Simulation summary

We ran PBEsol on rhombohedral BiCuRb5Sb (No. 160) and found that its compression modulus is 14 GPa.
We ran r2SCAN on a (11-20) slab of rhombohedral Pd3Sc2Sn2 (No. 160) (9.1 Å thick) and found that its electron work function is 3.97 eV.
We ran SevenNet-l3i5 (machine-learned potential) on the B_i^× defect in tetragonal Ga3NiSr (No. 107) (pure-element reservoirs, 25-atom supercell) and found that its E_form is 1.84 eV.
When monoclinic Al2Co3Cu8Pt (No. 6) is calculated with MACE-MPA-0 (machine-learned potential), the polycrystalline transverse sound velocity is 2.548 km s⁻¹ and the ΘD (elastic) is 366.1 K.
When monoclinic Ag4AuSn (No. 6) is calculated with r2SCAN, the calculated energy gap is 0.00 eV.
We ran r2SCAN on a (11-20) slab of hexagonal AuBiIn (No. 186) (9.0 Å thick) and found that its near-Fermi-level density of states (DOS, window half-width ≈ 0.2 eV) is 0.315 states/eV per atom.
When the Mn_Ti defect in hexagonal CoSiTi (No. 189) (dopant: Mn, 11.1%) is calculated with HSE06, the near-Fermi-level density of states (DOS, window half-width ≈ 0.4 eV) is 0.307 states/eV per atom, the near-EF spin polarization is -8.31 %, the cell spin magnetic moment is 15.43 Bohr magnetons and the maximum atom-resolved spin moment is 4.012 Bohr magnetons.
We ran vdW-DF-cx on the Al_Zn defect (4-fold site) in monoclinic Ba3Si4Zn4 (No. 12) (substituted fraction x = 1/12) and found that its near-Fermi-level density of states (DOS, window half-width ≈ 0.4 eV) is 0.352 states/eV per atom.
We ran PBEsol on tetragonal CGe3Si4 (No. 115) and found that its calculated energy gap is 0.00 eV.
When Cu substituting for Mg in Mg2AuAg (P4/mmm) (1 in 16) is calculated with r2SCAN-L, the near-Fermi-level density of states (DOS, window half-width ≈ 0.4 eV) is 0.279 states/eV per atom.
We ran r2SCAN+SOC on the Cu_i^× defect in monoclinic AgAl5Co2Cu2 (No. 8) (30-atom simulation cell) (remark: doubtful: the average over energy may be far from the value at the Fermi level itself, and can even change the other way) and found that its near-Fermi-level density of states (DOS, window half-width ≈ 0.4 eV) is 0.363 states/eV per atom.
When the V_Ag^× defect in tetragonal AgCo2Cu (No. 139) (pure-element reservoirs, 36-atom supercell) is calculated with MACE-MPA-0 (machine-learned potential), the E_form is 0.84 eV.